Computed values

Ba2ScRuO6 (Fm-3m), neutral Sc interstitial, 30-atom cell by DFT-HSE06 (remark: not the ground state) -> calculated gap between filled and empty levels 0.923 eV, net spin moment of the cell 6 μB, largest spin moment on one atom 2.069 μB
Mg4Y5Zn (P4/mmm) by DFT-r2SCAN -> formation energy -0.18 eV/atom
Ta₅W₄Zn, slab model of the (101) surface, parent-cubic {510} orientation, thickness of about 13 Å, with replacement of the outermost tantalum by vanadium by DFT-HSE06 -> calculated band gap 0.00 eV
Nb₃VCu₈ (C2/m, No. 12) by DFT-r2SCAN -> mean distance from Nb to its 12 nearest neighbours 2.680 Å, mean distance from V to its 12 nearest neighbours 2.629 Å
Ga₆Te₅Se, germanium incorporated on the gallium sublattice (site 2 of 6) in a sheet, on 1 of 18 sublattice sites by r²SCAN+D3(BJ)-ATM (remark: doubtful) -> substitution energy 1.49 eV
CsCl-type YbIr, (110) surface, 13.9 Å slab by DFT-HSE06 -> calculated band gap 0.00 eV
HfPd₂Ag (P4/mmm, No. 123), neutral silver antisite on the hafnium site, 32-atom supercell by DFT-HSE06 -> density of states within about 0.4 eV of the Fermi level 0.270 states/eV per atom
Sb₄Te₃ (C2/m, No. 12), molybdenum incorporated on the antimony sublattice (site 4 of 4), on 1 of 24 sublattice sites by PET-OMat-S (machine-learned potential) (remark: doubtful: it includes the strain energy of another functional's geometry) -> substitution energy 0.92 eV
In₃Ga₂AlSb₆ (P2, No. 3), neutral aluminum antisite on the gallium site, pure-element reservoirs, 24-atom supercell by DFT-PBEsol -> formation energy -0.03 eV
Mg₃Cd₂ZnSe₆ (P3m1, No. 156), arsenic incorporated on the selenium sublattice (next to 1 Mg and 3 Zn), on 1 of 24 sublattice sites by PBEsol+SOC -> net spin moment of the cell 0.992 μB, largest spin moment on one atom 0.245 μB, largest orbital moment on one atom, in size 0.018 μB
Sr2Pd3InSn4 (P-4m2), neutral Pd vacancy (8-fold site), 30-atom cell by DFT-r2SCAN -> density of states within about 0.4 eV of the Fermi level 0.414 states/eV per atom
Ga₂AlAsSe₃ (Cm, No. 8), (010) surface, 9.7 Å slab by WC (remark: doubtful: the cell's symmetry or starting geometry may have kept it from a lower structure) -> ionization potential 5.22 eV
EuZnIn (Imm2, No. 44) by DFT-r2SCAN -> density of states within about 0.4 eV of the Fermi level 1.967 states/eV per atom, spin polarisation near the Fermi level 82.65 %, largest spin moment on one atom 6.951 μB, energy of mixing from EuIn2 and EuZn2 in the Imma structure -24.57 meV/atom
TiCoSi (P4/nmm, No. 129), neutral cobalt antisite on the silicon site, 24-atom supercell by HSEsol -> density of states within about 0.4 eV of the Fermi level 0.519 states/eV per atom
SnTeS₄ (C2/m, No. 12) by HSE12 -> calculated smallest direct gap 1.873 eV
TiCoNi2Al2 (Cmmm), (010) surface, 6.2 Å film by DFT-r2SCAN -> surface energy 1.61 J/m2